Within DFT-r2SCAN, La2Ni2In in P4/mbm is found to have an elastic stiffness constant C11 of 90.2 GPa, an elastic stiffness constant C12 of 53.7 GPa, an elastic stiffness constant C13 of 55.6 GPa, an elastic stiffness constant C33 of 91.2 GPa, an elastic stiffness constant C44 of 36.4 GPa and an elastic stiffness constant C66 of 35.1 GPa.
Co3Ir in P63/mmc, no. 194 was studied in DFT-r2SCAN, where its plasma energy ħω_p equals 5.43 eV, its root mean square (RMS) electron velocity on the Fermi surface equals 4.20 ×10⁵ m/s, its resistivity–mean free path product (ρλ) equals 8.34 ×10⁻¹⁶ Ω m², its lowest Drude plasma frequency equals 5.06 eV, its largest intraband plasma frequency equals 6.11 eV and its figure of merit ρλ along the optimal transport axis equals 5.98 ×10⁻¹⁶ Ω m².
Within r2SCAN+U, BaCuO2 in P3121 is found to have a fully spin-polarised energy range at the top of the valence band of 0.12 eV and an absolute difference between majority- and minority-spin CBM energies of 1.95 eV.
Fr2LiEuAt6 in Fm-3m, no. 225 was studied in r2SCAN+rVV10, where its Eu 5d orbital occupancy per atom equals 1.7, its occupied Eu 5d band centre relative to EF equals -2.82 eV, its Eu 4f orbital occupancy per atom equals 6.6, its occupied Eu 4f band centre relative to EF equals -0.71 eV, its At 6p orbital occupancy per atom equals 5.4 and its occupied At 6p band centre relative to EF equals -1.29 eV.
Within r2SCAN+U, TlZn2PuCl8 in R-3, no. 148 is found to have a volume per atom of 27.6 Å³/atom.
Pd15Bi4Sb in P4/mmm, no. 123 was studied in DFT-r2SCAN, where its ε2^inter(0.5 eV) equals 42, its ε2^inter(0.75 eV) equals 22, its ε2^inter(1 eV) equals 22, its ε2^inter(1.25 eV) equals 19, its ε2^inter(1.5 eV) equals 28 and its ε2^inter(2 eV) equals 34.
Within DFT-r2SCAN, Co2RuGaC in P4/mmm, no. 123 is found to have a Co 3d orbital occupancy per atom of 7.7, an occupied Co 3d band centre relative to EF of -2.38 eV, a Ru 4d orbital occupancy per atom of 7.2, an occupied Ru 4d band centre relative to EF of -3.22 eV, a Ga 4s orbital occupancy per atom of 1.2 and an occupied Ga 4s band centre relative to EF of -7.91 eV.
Within r2SCAN+U, CsRbFeF6 in I-4m2, no. 119 is found to have a hole effective mass in the ab plane of 8.9 m0.
zirconium phosphate sulfate in Cc, no. 9 was studied in DFT-r2SCAN, where its electron effective mass at 6° from the c axis equals 5.8 m0, its me* (6° from a*) equals 9.1 m0 and its effective electron mass in the b direction equals 11 m0.
Within DFT-r2SCAN, Nd4Ge3S12 in R3c, no. 161 is found to have a volume per atom of 22.9 Å³/atom.
Ir4PtIn5 in P4/mmm, no. 123 was studied in DFT-r2SCAN, where its NN Ir–In separation equals 2.79 angstrom and its NN Pt–In separation equals 2.88 angstrom.
Within DFT-r2SCAN, Li3SmBi2 in P-3m1 is found to have a mean atoms-in-molecules (AIM) basin volume for Li of 4.0 Å³, a mean atoms-in-molecules (AIM) basin volume for Sm of 21.9 Å³ and a mean atoms-in-molecules (AIM) basin volume for Bi of 52.9 Å³.